Q: What does revPBE give for ZnSiO3(100) (No. 12) (10.0 Å thin film)?
A: The ionization potential is 6.23 eV.

Task: estimate the HSE06@PBE result for Al4GeO8(001) (No. 12) (7.6 Å thin film).
Answer: ionization potential 7.93 eV

Task: estimate the DFT-PBE result for a neutral missing S atom (V_S) in a sheet of AsSbSTe2 (35-atom simulation cell, biaxially strained in-plane by +1.5%) (remark: doubtful).
Answer: ionization potential 5.03 eV

Task: estimate the DFT-PBEsol result for the (11-20) surface of AlBN2 (P3m1) (4.3 Å film).
Answer: ionization potential 4.97 eV

Q: What does DFT-PBE give for the (11-20) surface plane of RbLuSe2 (rubidium lutetium selenide) (No. 166) (6.2 Å thin film)?
A: The ionization potential is 4.03 eV.

Q: What does DFT-PBEsol give for 3C-SiC(110) (No. 216) (H-passivated thin film, t = 9.2 Å)?
A: The ionization potential is 5.09 eV.

Task: estimate the DFT-PBEsol result for tetragonal HfO2(100) (3.6 Å thin film).
Answer: ionization potential 6.18 eV

Q: What does DFT-PBEsol give for tetragonal GeO2(100) (8.9 Å thin film)?
A: The ionization potential is 8.40 eV.

Q: What does RPBE give for the (001) surface plane of ScAlN2 (scandium aluminum nitride) (No. 141) (8.4 Å thin film)?
A: The ionization potential is 3.63 eV.

Q: What does r2SCAN+D4 give for rutile MgF2(110) (No. 136) (16.4 Å thin film)?
A: The ionization potential is 9.29 eV.

Task: estimate the DFT-PBE result for the (110) surface plane of thortveitite (Sc2Si2O7) (15.2 Å thin film).
Answer: ionization potential 7.20 eV

Q: What does PBE+rVV10L give for the (010) surface plane of RbYCdAs2 (rubidium yttrium cadmium arsenide) (No. 36) (22.5 Å thin film)?
A: The ionization potential is 3.52 eV.